Calculated properties

Calculations on CuAsS (space group Pmn2$_1$) (constrained to the NiAsS lattice) with LDA yield a density of states N(E) averaged over approximately E$_F$ ± 0.2 eV of 0.370 states/eV per atom. Calculations on Ti6PtGa (space group Pm-3) with LDA+SOC yield a density of states N(E) averaged over approximately E$_F$ ± 0.2 eV of 1.347 states/eV per atom. Calculations on Ni$_5$Al$_3$ (space group Cmmm) ((100) plane strained biaxially by +1%) with LDA yield a density of states N(E) averaged over approximately E$_F$ ± 0.2 eV of 0.492 states/eV per atom, an energy relative to the unstrained structure of 1.357 meV per atom and an average in-plane stress (tensile positive) of 1.528 GPa. With LAK, we obtain for Ni$_5$AlAs (space group P4/mmm) a heat of formation of -0.30 eV/atom. Calculations on CsK3AuCl3 (space group Pm-3m) (+3% biaxial strain in the (111) plane) with LDA yield a calculated minimum vertical band gap of 3.885 eV. With PBEsol, we obtain for In4SbAs5 (space group Imm2) (on the lattice of In4GaAs5) a density of states N(E) averaged over approximately E$_F$ ± 0.2 eV of 0.182 states/eV per atom. With HSE06, we obtain for CoAl5 (space group Pmmm) a density of states N(E) averaged over approximately E$_F$ ± 0.2 eV of 0.344 states/eV per atom, a Voigt–Reuss–Hill shear modulus of 56.17 GPa, a polycrystalline Young's modulus (Hill) of 144.6 GPa, a Poisson's ratio (Voigt–Reuss–Hill average) of 0.287, a speed of sound (longitudinal, polycrystalline) of 7.100 km s⁻¹ and a shear sound speed (polycrystalline) of 3.881 km s⁻¹. With PET-OMat-S (machine-learned potential), we obtain for MnCo$_2$Al$_3$ (space group P4/mmm) a c$_{44}$ of 136.9 GPa, a Poisson's ratio (Voigt–Reuss–Hill average) of 0.262, a speed of sound (longitudinal, polycrystalline) of 6.898 km s⁻¹, a shear sound speed (polycrystalline) of 3.917 km s⁻¹ and a θ$_D$ from elastic constants of 565.3 K.